Hf1 O1 S1(001) slab (P2₁3), d_slab = 8.4 Å
functional: LDA
γ_surf: 1.86 J m-2

Zr(001) slab (Fm-3m), d_slab = 11.2 Å
functional: MACE-MPA-0 (machine-learned potential)
γ_surf: 1.35 J m-2
measured: Zr (α (hcp), P63/mmc): mean surface energy 1.9 J/m²

Al5 As1 P4(11-20) slab (R3m), d_slab = 7.8 Å
functional: PET-OMat-S (machine-learned potential)
γ_surf: 0.83 J m-2

Ir1 O4 W1(010) slab (Cmmm), d_slab = 6.6 Å
functional: LDA
γ_surf: 1.44 J m-2

Ca2N (R-3m), (11-20) surface, 7.2 Å film
functional: r2SCAN+D4
remark: doubtful: it includes the strain energy of another functional's geometry
γ_surf: 0.91 J m-2

Ge2 Ni1 Pd1(010) slab (P2₁/m), d_slab = 3.5 Å
functional: rev-vdW-DF2
remark: doubtful: it includes the strain energy of another functional's geometry
γ_surf: 1.22 J m-2

rock salt ScN(001) slab, d_slab = 9.0 Å
functional: PET-OMat-S (machine-learned potential)
γ_surf: 1.16 J m-2

Mo1 Ta1 W2(001) slab (C2/c), d_slab = 9.0 Å
functional: r2SCAN+rVV10
remark: doubtful: it includes the strain energy of another functional's geometry
γ_surf: 3.47 J m-2

C2 Hf3 N3 Si1 Zr3(010) slab (Cm), d_slab = 5.0 Å
functional: PET-OMAD-S (machine-learned potential)
γ_surf: 3.40 J m-2

Ni2GaAs (Pmc21), (010) surface, 11.6 Å film
functional: PBE
γ_surf: 1.24 J m-2

As1 In3 P1 Sb1(11-20) slab (P3m1), d_slab = 8.7 Å
functional: PBEsol
γ_surf: 0.48 J m-2

In1 La2 Ni2(100) slab (P4/mbm), d_slab = 7.5 Å
functional: PBEsol
γ_surf: 1.20 J m-2